First-principles data

| Compound | Symmetry | Theory | Calculated E_gap [eV] | measured |
|---|---|---|---|---|
| 6H-cadmium iodide | P3m1 | GW (G₀W₀@r²SCAN) | 3.74 | CdI2 (hexagonal): band gap 3.47 eV |
| C34H38N4O2 | P-1 | hybrid DFT (HSE06) | 1.74 | - |
| BiRh2O5 | Pnma | hybrid DFT (HSE06) | 0.00 | - |
| CoCr3(PO4)4 | Pm | hybrid DFT (HSE06) | 2.22 | - |
| LiPb2GaCl6 | R3 | hybrid DFT (HSE06) | 3.72 | - |
| PbCdMnF6 | P-31c | hybrid DFT (HSE06) | 3.94 | - |
| C22H26O6S | Amm2 | hybrid DFT (HSE06) | 3.82 | - |
| ZnC2O4N4H6 (zinc hydrazinecarboxylate) | Pc | hybrid DFT (HSE06) | 6.91 | - |
| GaIrO4 | P21/c | DFT (r2SCAN) | 0.00 | - |
| Ti4SnSiC2 | P-6m2 | hybrid DFT (HSE06) | 0.00 | - |
| Au(O2)Cl | C2/c | hybrid DFT (HSE06) | 0.93 | - |
| Ba8As3PCl4 | R-3m | r²SCAN+rVV10 | 1.27 | - |
| Rh2Pd2SbAs | P4mm | hybrid DFT (HSE06) | 0.00 | - |
| FeNiRhPd | Pmmm | DFT (r2SCAN) | 0.00 | - |
| Ca2Mg3In5 | Ibam | DFT (r2SCAN) | 0.00 | - |
| YCuAl4Ge2 | R-3m | DFT (r2SCAN) | 0.00 | - |